First-principles data

Crystal & Symmetry & Case & Theory & Remark & Largest spin moment on one atom [μB] & lab value \\
\hline
nickel(II) oxide & R$\bar{3}$m & - & DFT-LDA & - & 1.188 & ordered moment = 2 μB (rhombohedral, for Ni, neutron diffraction) \\
Sr$_2$GeMnO$_6$ & P$\bar{3}$m1 & - & PBE+U & not the ground state & 2.881 & - \\
Bi2FeAlO6 & P4/mmm & at 3 GPa & optB88-vdW & doubtful & 1.372 & - \\
Ba3IrMn2O9 & R3m & - & RPBE & - & 2.554 & - \\